Compound  Symmetry  Case  Method  Result  measured
15R-SiC  R3m  +2.4% biaxial strain in the (0001) plane, other dimensions held  DFT (PBEsol)  orientationally averaged effective hole mass (harmonic average) 0.515 m_e; total energy per atom referenced to zero strain 21.30 meV atom⁻¹; mean in-plane normal stress in the tension-positive convention 13.11 GPa  unstrained SiC (phase not stated): hole mass 1 m_e (mean value)
AlN  F-43m  -1% biaxial strain in the (111) plane  PW91  orientationally averaged effective hole mass (harmonic average) 0.672 m_e; total energy per atom referenced to zero strain 3.386 meV atom⁻¹; mean in-plane normal stress in the tension-positive convention -5.042 GPa  -
TeGeO4  Cmmm  -  DFT (PBEsol)  orientationally averaged effective hole mass (harmonic average) 0.552 m_e; polycrystalline shear modulus in the Voigt-Reuss-Hill approximation 76.59 GPa; polycrystalline Young's modulus (Hill) 202.1 GPa  -
ZrO2  Pca21  -1% biaxial strain in the (100) plane  DFT (PBEsol)  orientationally averaged effective hole mass (harmonic average) 2.096 m_e; total energy per atom referenced to zero strain 3.005 meV atom⁻¹; mean in-plane normal stress in the tension-positive convention -3.925 GPa  -